* rhombohedral Al3GaPSb3 (space group R3m, #160), neutral antisite phosphorus on the aluminum sublattice (site 2 of 3), periodic cell with 32 atoms: DFT-PBEsol electronic density of states near the Fermi level (within about 0.4 eV) 0.120 states/eV per atom
* tetragonal CoRu5NbTa (space group P4/mmm, #123), cobalt-site iron, 1 out of 4: DFT-HSE06 electronic density of states near the Fermi level (within about 0.4 eV) 0.641 states/eV per atom, spin polarization around the Fermi energy 2.19 %, largest single-site spin moment (m_max) 3.261 Bohr magnetons
* hexagonal IrRu3 (space group P6_3/mmc, #194), ruthenium-site nickel, 1 out of 18: GAM electronic density of states near the Fermi level (within about 0.4 eV) 0.972 states/eV per atom
* tetragonal NiRuW2 (space group P4/mmm, #123), nickel-site copper, 1 out of 8: DFT-PBEsol (remark: doubtful: the average over energy may be far from the value at the Fermi level itself, and can even change the other way) electronic density of states near the Fermi level (within about 0.4 eV) 0.601 states/eV per atom